Computed values

[r²SCAN+U+rVV10] Cr1 F12 Ta2 (space group P-1): mean Bader charge (Cr) = 1.66 e, mean Bader charge (Ta) = 3.28 e, mean Bader charge (F) = -0.68 e
[r2SCAN meta-GGA] Y2MnRh4P3 (space group P-4m2): mean Bader charge (Y) = 1.79 e, mean Bader charge (Mn) = 0.68 e, mean Bader charge (Rh) = -0.65 e, mean Bader charge (P) = -0.55 e
[r2SCAN meta-GGA] Fe1 Ni1 Rh2 (space group P4/mmm): mean Bader charge (Fe) = 0.71 e, mean Bader charge (Ni) = 0.08 e, mean Bader charge (Rh) = -0.39 e
[r²SCAN+rVV10] Ag3 Sn4 Te8 (space group C2/m): mean Bader charge (Ag) = 0.21 e, mean Bader charge (Sn) = 0.76 e, mean Bader charge (Te) = -0.46 e
[r2SCAN meta-GGA] Ca1 In9 Ir2 (space group P6/mmm): mean Bader charge (Ca) = 1.43 e, mean Bader charge (Ir) = -1.32 e, mean Bader charge (In) = 0.14 e
[r2SCAN meta-GGA] C1 Hf1 Sb1 Ti1 (space group P-3m1): mean Bader charge (Hf) = 1.67 e, mean Bader charge (Ti) = 1.51 e, mean Bader charge (C) = -2.18 e, mean Bader charge (Sb) = -1.00 e
[r²SCAN+rVV10] C12H10N2O5Pb (space group Cc): mean Bader charge (N) = -1.32 e, mean Bader charge (H) = 0.20 e, mean Bader charge (Pb) = 1.48 e, mean Bader charge (C) = 0.46 e, mean Bader charge (O) = -1.27 e
[r2SCAN meta-GGA] Cr3 Mn1 Pt12 (space group P4/mmm): mean Bader charge (Cr) = 1.19 e, mean Bader charge (Mn) = 1.12 e, mean Bader charge (Pt) = -0.39 e
[r²SCAN+rVV10] (O2)Bi2F7 (space group C2/m): mean Bader charge (Bi) = 2.39 e, mean Bader charge (O) = 0.09 e, mean Bader charge (F) = -0.71 e
[r2SCAN meta-GGA] La6RhO12 (space group R-3): mean Bader charge (La) = 2.13 e, mean Bader charge (Rh) = 1.99 e, mean Bader charge (O) = -1.23 e
[r2SCAN meta-GGA] As1 Ir2 La1 Sn1 (space group P4/nmm): mean Bader charge (La) = 1.65 e, mean Bader charge (Ir) = -1.00 e, mean Bader charge (Sn) = 0.47 e, mean Bader charge (As) = -0.13 e
[r2SCAN meta-GGA] Ba4Pt2Ga3 (space group C2/m): mean Bader charge (Ba) = 0.92 e, mean Bader charge (Pt) = -1.40 e, mean Bader charge (Ga) = -0.30 e